[LDA] orthorhombic NbO8Ti2V (Imm2): density of states N(E) averaged over approximately EF ± 0.4 eV = 0.366 states/eV per atom, DOS spin polarization near EF = 77.16 %, largest local spin magnetic moment μ_spin = 1.563 μ_B
[HSE06] NbPd6Sb (P4/mmm): density of states N(E) averaged over approximately EF ± 0.4 eV = 0.415 states/eV per atom
[r2SCAN+D3(BJ)] monoclinic AgGe2PdPt4 (Cm): density of states N(E) averaged over approximately EF ± 0.4 eV = 0.332 states/eV per atom, ΔE_mix vs. C2/m Pt2PdGe and C2/m Pt2AgGe = 4.919 meV per atom
[r2SCAN] tetragonal Fe2MnNi7Pd2 (P-4m2), Pd-site Au (AuPd), on 1 of 8 sublattice sites: density of states N(E) averaged over approximately EF ± 0.4 eV = 0.554 states/eV per atom, DOS spin polarization near EF = -49.88 %, M_tot per cell = 63.72 μ_B, largest local spin magnetic moment μ_spin = 3.889 μ_B
[r2SCAN+rVV10] trigonal NbSe7TeW3 (P3m1), neutral missing Se atom (VSe) (site 3 of 7), supercell of 48 atoms: density of states N(E) averaged over approximately EF ± 0.4 eV = 0.298 states/eV per atom
[PBEsol] tetragonal CaNi4Si6 (I-42m), Si-site Sn (SnSi) (8-fold site), on 1 of 18 sublattice sites: density of states N(E) averaged over approximately EF ± 0.4 eV = 0.371 states/eV per atom
[r2SCAN] CuAl2-type iron digermanide, Fe-site Al (AlFe), on 1 of 8 sublattice sites: density of states N(E) averaged over approximately EF ± 0.4 eV = 0.359 states/eV per atom, DOS spin polarization near EF = 3.98 %, M_tot per cell = 11.28 μ_B, largest local spin magnetic moment μ_spin = 2.283 μ_B
[LDA] tetragonal B2V3 (P4/mbm), vanadium-site Ni (Ni_V) (12-fold site), 16.7% Ni doping: density of states N(E) averaged over approximately EF ± 0.4 eV = 0.618 states/eV per atom
[HSE06] Ba2Ag4Ga3Al (C222), Cd substituting for Ag (site 1 of 3), 1 in 12 (remark: doubtful: the cells may differ in a second way, such as a distortion that only some of them made, so their differences needn't come from the stated change): density of states N(E) averaged over approximately EF ± 0.4 eV = 0.476 states/eV per atom
[PBEsol] tetragonal AgPt9Ta2 (P4/mmm), neutral missing Ta atom (VTa), supercell of 24 atoms: density of states N(E) averaged over approximately EF ± 0.4 eV = 0.727 states/eV per atom
[HISS] tetragonal Cu3TiZn4 (P4/mmm), Cu-site Pd (PdCu) (site 3 of 3), on 1 of 12 sublattice sites: density of states N(E) averaged over approximately EF ± 0.4 eV = 0.365 states/eV per atom
[PBEsol] L12 PdCu3 (Pm-3m), Nb substituting for Cu, 1 in 24: density of states N(E) averaged over approximately EF ± 0.4 eV = 0.331 states/eV per atom
[HSE12s] WVO4 (Pmn21): density of states N(E) averaged over approximately EF ± 0.4 eV = 0.089 states/eV per atom, DOS spin polarization near EF = 22.35 %, largest local spin magnetic moment μ_spin = 1.573 μ_B
[BEEF-vdW] orthorhombic S8TaW3 (Imm2), neutral missing W atom (VW) (site 1 of 2), supercell of 24 atoms: density of states N(E) averaged over approximately EF ± 0.4 eV = 0.378 states/eV per atom
[MS2] hexagonal GeMn3 (P6_3/mmc), Ge-site Ga (GaGe), 25% Ga doping: density of states N(E) averaged over approximately EF ± 0.4 eV = 0.877 states/eV per atom, DOS spin polarization near EF = 6.77 %, M_tot per cell = 19.28 μ_B, largest local spin magnetic moment μ_spin = 1.633 μ_B
[HSE06] Ca2PtPd3Al4 (P-4m2), neutral Pd-on-Pt antisite, 40-atom cell: density of states N(E) averaged over approximately EF ± 0.4 eV = 0.384 states/eV per atom
[PBEsol] Y2RuIr3Si4 (P-4m2), Sn substituting for Si (site 2 of 3), 1 in 16: density of states N(E) averaged over approximately EF ± 0.4 eV = 0.497 states/eV per atom
[TM] tetragonal Ge5La8Rh (I-4), neutral antisite Rh on the La sublattice (RhLa) (9-fold site), supercell of 28 atoms: density of states N(E) averaged over approximately EF ± 0.4 eV = 0.677 states/eV per atom
[N12] orthorhombic Cl2ITi (Cmcm) (remark: doubtful: the cell's symmetry or starting geometry may have kept it from a lower structure): density of states N(E) averaged over approximately EF ± 0.4 eV = 1.148 states/eV per atom, DOS spin polarization near EF = 15.46 %, largest local spin magnetic moment μ_spin = 0.131 μ_B
[r2SCAN+rVV10] orthorhombic Au5Ta (Amm2), neutral missing Au atom (VAu) (site 3 of 5), supercell of 36 atoms: density of states N(E) averaged over approximately EF ± 0.4 eV = 0.486 states/eV per atom
[HSE12s] Nb3N2 (R-3c), neutral N vacancy, 40-atom cell: density of states N(E) averaged over approximately EF ± 0.4 eV = 0.358 states/eV per atom
[HSE12s] cubic CuPt (Pm-3m) (remark: doubtful: the average over energy may be far from the value at the Fermi level itself, and can even change the other way): density of states N(E) averaged over approximately EF ± 0.4 eV = 0.529 states/eV per atom
[HISS] hexagonal Pt3W (P6_3/mmc), W-site Mo (MoW), on 1 of 6 sublattice sites: density of states N(E) averaged over approximately EF ± 0.4 eV = 0.417 states/eV per atom
[HSE06] rhombohedral FeTi2V3 (R-3m), Ti-site W (W_Ti), on 1 of 8 sublattice sites: density of states N(E) averaged over approximately EF ± 0.4 eV = 0.488 states/eV per atom
[v2-sregTM] orthorhombic CdMg2Sc3Ta3 (Fmm2) (remark: doubtful: the average over energy may be far from the value at the Fermi level itself, and can even change the other way): density of states N(E) averaged over approximately EF ± 0.4 eV = 0.645 states/eV per atom
[HISS] hexagonal Hf3N (P6_322) (remark: doubtful: the average over energy may be far from the value at the Fermi level itself, and can even change the other way): density of states N(E) averaged over approximately EF ± 0.4 eV = 0.242 states/eV per atom
[r2SCAN] Hf5ZrC3N3 (P3m1): density of states N(E) averaged over approximately EF ± 0.4 eV = 0.209 states/eV per atom
[PBEsol] trigonal Ag3AlCu2 (P3m1), neutral missing Cu atom (VCu) (site 1 of 2), supercell of 24 atoms: density of states N(E) averaged over approximately EF ± 0.4 eV = 0.286 states/eV per atom
[rVV10] tetragonal CuMoPt2 (P4/mmm), Mo-site Re (ReMo), on 1 of 8 sublattice sites: density of states N(E) averaged over approximately EF ± 0.4 eV = 0.578 states/eV per atom
[PBEsol] orthorhombic CaSn2Zn2 (Fmmm) (remark: doubtful: it relaxed to a cell whose proportions differ from the given one's by over 8%): density of states N(E) averaged over approximately EF ± 0.4 eV = 0.234 states/eV per atom
[MS1] tetragonal Al2Ti (I4_1/amd): density of states N(E) averaged over approximately EF ± 0.4 eV = 0.421 states/eV per atom
[HSE06] infinite-layer CuO2Sr (P4/mmm), Sr-site Ca (CaSr), on 1 of 8 sublattice sites: density of states N(E) averaged over approximately EF ± 0.4 eV = 0.141 states/eV per atom